Calculated properties

Ba8PdTa16O24(PO3)(PO4)15 [R3] was studied in HSE06 hybrid DFT, where its computed E_g equals 2.53 eV.
beta-dimolybdenum nitride was studied in DFT (PBEsol), where its computed E_g equals 0.00 eV. Measurements on Mo2N (phase not stated) find a band gap of 0 eV (a metal, no gap).